* Ag8Cu (P-1), (001) surface, 12.2 Å film: PBEsol E$_{surf}$ 1.20 J m⁻²
* PdAuIn4 (P4/mmm), (101) surface, 11.1 Å film: vdW-DF3-opt2 (remark: doubtful: it includes the strain energy of another functional's geometry) E$_{surf}$ 0.77 J m⁻²
* CuInS$_{2}$ (copper indium sulfide) (No. 33), (010) face, thickness t = 15.5 Å: r2SCAN E$_{surf}$ 0.50 J m⁻²
* body-centered cubic vanadium(11$\bar{2}$0), thickness t = 10.7 Å: LDA (remark: doubtful: it includes the strain energy of another functional's geometry) E$_{surf}$ 2.74 J m⁻² [measured: V (bcc, Im-3m): mean surface energy = 2.5 J/m²]
* WMoAl$_{2}$N$_{4}$(11$\bar{2}$0) (No. 156), thickness t = 6.0 Å: r²SCAN+SOC (remark: doubtful: it includes the strain energy of another functional's geometry) E$_{surf}$ 1.68 J m⁻²
* rhombohedral RbLi2BiCl6 (R-3), (11-20) slab, 9.9-Å-thick slab: HISS (remark: doubtful: it includes the strain energy of another functional's geometry) E$_{surf}$ 0.17 J m⁻²
* NbW$_{2}$Si$_{6}$(110) (No. 139), thickness t = 9.1 Å: TM (remark: doubtful: it includes the strain energy of another functional's geometry) E$_{surf}$ 2.70 J m⁻²
* BeZnS$_{2}$(010) (No. 8), thickness t = 9.0 Å: HISS (remark: doubtful: it includes the strain energy of another functional's geometry) E$_{surf}$ 0.55 J m⁻²
* K$_{2}$PbSeTe(010) (No. 11), thickness t = 11.3 Å: PBEsol+D3 (remark: doubtful: it includes the strain energy of another functional's geometry) E$_{surf}$ 0.32 J m⁻²
* MgYPd$_{4}$Sn$_{2}$(11$\bar{2}$0) (No. 166), thickness t = 11.5 Å: SG4 (remark: doubtful: it includes the strain energy of another functional's geometry) E$_{surf}$ 1.15 J m⁻²
* Cu$_{2}$HgIn$_{2}$S$_{5}$(010) (No. 8), thickness t = 7.9 Å: HISS (remark: doubtful: it includes the strain energy of another functional's geometry) E$_{surf}$ 0.46 J m⁻²
* cubic mercury(II) fluoride(110), thickness t = 21.5 Å: r2SCAN E$_{surf}$ 0.52 J m⁻²
* HgSn3SbAs (P21/m), (010) surface, 4.1 Å film: PBEsol E$_{surf}$ 0.36 J m⁻²
* RbAgO$_{2}$(100) (No. 15), thickness t = 9.8 Å: MACE-MPA-0+D3(BJ) (machine-learned potential) E$_{surf}$ 0.65 J m⁻²
* MnPdAl$_{2}$(110) (No. 123), thickness t = 8.0 Å: PBEsol E$_{surf}$ 1.86 J m⁻²
* K$_{2}$PbSnAs$_{2}$(11$\bar{2}$0) (No. 156), thickness t = 6.3 Å: HSE06 E$_{surf}$ 0.36 J m⁻²
* Ti$_{3}$WRu$_{4}$(11$\bar{2}$0) (No. 166), thickness t = 8.6 Å: PBEsol E$_{surf}$ 2.53 J m⁻²
* Na$_{2}$AgAsS$_{4}$(100) (No. 82), thickness t = 3.5 Å: LDA (remark: doubtful: it includes the strain energy of another functional's geometry) E$_{surf}$ 0.37 J m⁻²
* Co$_{4}$Pt$_{4}$Ni(110) (No. 139), thickness t = 11.2 Å: LDA (remark: doubtful: it includes the strain energy of another functional's geometry) E$_{surf}$ 3.00 J m⁻²
* ScNbO$_{4}$ (scandium niobate) (No. 12), (110) face, thickness t = 11.1 Å: PBEsol E$_{surf}$ 0.70 J m⁻²
* InAl$_{3}$PAs$_{3}$(11$\bar{2}$0) (No. 160), thickness t = 6.1 Å: HISS (remark: doubtful: it includes the strain energy of another functional's geometry) E$_{surf}$ 0.91 J m⁻²
* CaRhBi(010) (No. 62), thickness t = 4.7 Å: PBEsol E$_{surf}$ 0.69 J m⁻²
* GaB$_{2}$P$_{2}$Sb(11$\bar{2}$0) (No. 156), thickness t = 9.0 Å: r2SCAN E$_{surf}$ 0.81 J m⁻²
* Pd$_{4}$Au$_{3}$Sn$_{2}$(010) (No. 12), thickness t = 8.3 Å: WC (remark: doubtful: it includes the strain energy of another functional's geometry) E$_{surf}$ 1.36 J m⁻²
* Sr$_{3}$Pt$_{4}$Ge$_{2}$(001) (No. 12), thickness t = 8.5 Å: HSEsol (remark: doubtful: it includes the strain energy of another functional's geometry) E$_{surf}$ 0.92 J m⁻²
* SrCuBi(11$\bar{2}$0) (No. 187), thickness t = 9.1 Å: r2SCAN E$_{surf}$ 0.74 J m⁻²
* LaIrAs$_{2}$(11$\bar{2}$0) (No. 166), thickness t = 10.2 Å: optB88-vdW (remark: doubtful: it includes the strain energy of another functional's geometry) E$_{surf}$ 1.26 J m⁻²
* MgScZnIn(110) (No. 216), thickness t = 7.2 Å: HISS (remark: doubtful: it includes the strain energy of another functional's geometry) E$_{surf}$ 0.96 J m⁻²
* CuIn$_{3}$(010) (No. 11), thickness t = 7.9 Å: PBEsol E$_{surf}$ 0.75 J m⁻²
* CuSbS$_{2}$ (copper antimony disulfide) (No. 15), (110) face, thickness t = 9.8 Å: LDA (remark: doubtful: it includes the strain energy of another functional's geometry) E$_{surf}$ 0.22 J m⁻²
* SrPdNiSb$_{2}$(100) (No. 129), thickness t = 4.5 Å: LDA (remark: doubtful: it includes the strain energy of another functional's geometry) E$_{surf}$ 0.94 J m⁻²
* FeCo$_{8}$Ni$_{3}$(10$\bar{1}$0) (No. 162), thickness t = 7.4 Å: MEAM (force field) E$_{surf}$ 2.11 J m⁻²